Computed values

crystal; space group; case; method; remark; result; experimental value
Mo6CuAg; Pm-3; -; optB86b-vdW; -; N(E) within ~0.2 eV of EF 0.841 states/eV per atom; -
B2 VRu; Pm3̄m; +4.5% uniaxial strain along [111]; DFT-HSE06; -; theoretical energy band gap 0.00 eV; unstrained VRu (CsCl type, Pm-3m): band gap 0 eV (a metal, no gap)
MgTaPt₂; P4/mmm; -; DFT-PBEsol; without LO-TO splitting; top zone-centre optical mode 291 cm^-1; -
SrPtGe₃; I4mm; +1.2% uniaxial strain along [001]; WC; -; V/N 20.5 Å^3/atom; -
Be₂CdZn₃Te₆; P3m1; +3% shear strain between [1-100] and [11-20]; DFT-PBEsol; -; lowest ω_opt(Γ) (< 0 if imaginary) 24.45 cm^-1; -
Bi4P2Se3; P-3m1; -; r²SCAN+D3(BJ); -; V/N 27.0 Å^3/atom; -
Zr₈Sn₃Ge; I4mm; -; DFT-r2SCAN; -; E_f -0.57 eV atom⁻¹; -
AuBiS₂; R3̄m; -; SCAN+rVV10; -; E_f -0.20 eV atom⁻¹; -